Simulation summary

elpasolite-type Cs2KBiBr6 | HSE | calculated band gap: 4.3 eV
La2CdPtO6 (R-3), +1.2% uniaxial strain along [1-100] | HSE | volume: 14 Å³/atom
ScAu6Zn (No. 12), C2/m ordered phase | GGA-PBEsol | density: 15.82 g/cm³ | mean distance to the nearest neighbour: 2.846 Å | lattice constant a: 11.57 Å | lattice constant b: 8.136 Å | lattice constant c: 9.123 Å | β of the conventional cell: 108.6 °
Re3Pt (No. 221) | PBEsol+SOC | density of states within about 0.2 eV of the Fermi level: 0.850 states/eV per atom
Zn2InBi2 (No. 139) | GGA-PBEsol (remark: without LO-TO splitting) | highest zone-center phonon frequency: 150 cm-1
SnGeSc4S8 (No. 160) | r²SCAN | formation energy: -1.6 eV/atom
Ta7Co (Pm-3) | SevenNet-0 (machine-learned potential) | longitudinal speed of sound in a polycrystal: 4.126 km/s | transverse speed of sound in a polycrystal: 1.713 km/s | elastic Debye temperature: 222.0 K
YTaGe (I4/mmm) | PET-MAD-S 1.6 (machine-learned potential) | lowest optical phonon at the zone centre (negative if imaginary): 110.0 cm⁻¹
Pb4SnSe2Te3 (No. 44), +4.5% equibiaxial strain in (010) | LAK | hole mass (harmonic mean over directions): 0.260 m_e | energy relative to the unstrained cell: 22.37 meV/atom | mean in-plane stress, positive in tension: 1.895 GPa
C2H8CoN2O4Te2 (No. 14), at 8 GPa | r²SCAN+rVV10 | lattice constant a: 7.248 Å | lattice constant b: 9.336 Å | lattice constant c: 5.979 Å | density: 3.693 g/cm³ | mean distance to the nearest neighbour: 1.175 Å | mean distance from the Co site to its 6 nearest neighbours: 2.054 Å
Zr2TiSe3Te3 (No. 156), at 4.5 GPa | r²SCAN+D3(BJ) | density of states within about 0.2 eV of the Fermi level: 0.274 states/eV per atom
Fe5Co3NiPd (Cm), +1.5% uniaxial strain along [010] | SevenNet-0 (machine-learned potential) | energy relative to the unstrained cell: 1.219 meV/atom | uniaxial stress, positive in tension: 2.301 GPa
wurtzite zinc polonide, +1% equibiaxial strain in (0001) | BLYP | calculated band gap: 0.0 eV
Al2Te3 (dialuminum tritelluride) (No. 109) | HSE (remark: doubtful: it includes the strain energy of another functional's geometry) | formation energy: -0.6 eV/atom; vs measured: Al2Te3 (phase not stated): formation enthalpy = -78 kcal/mol, or -0.676 eV/atom (298 K, combustion microbomb calorimetry)
Cd4Zn2S3Se3 (No. 12) | r²SCAN | mean distance from the Cd site to its 6 nearest neighbours: 2.783 Å
NaBaAgHfS4 (P-421m) | HSE | calculated band gap: 2.8 eV
LuCoGa5 (No. 123), +1.6% strain applied along the [110] axis | r²SCAN | mean transverse strain: -0.446 %
MgTa2Pt4Zn (No. 166) | GGA-PBEsol | volume: 16 Å³/atom
Ga4AlAsN6 (No. 146) | r²SCAN | hole mass (harmonic mean over directions): 1.417 m_e
YAg2Ga2 (No. 139) | PET-OMAD-S (machine-learned potential) | formation energy: -0.4 eV/atom
P4SO6 (No. 14), at 3 GPa | DFT-LDA | mean electron effective mass: 1.21 m_e
Pd3Cu2AgIn2 (No. 160), in the Pd3Au2AgIn2 lattice | GGA-PBEsol | density of states within about 0.2 eV of the Fermi level: 0.391 states/eV per atom
HgZn2Te3 (No. 44) | SG4 | volume: 30 Å³/atom
VTe (vanadium monotelluride) (No. 63) | HSE | calculated band gap: 0.3 eV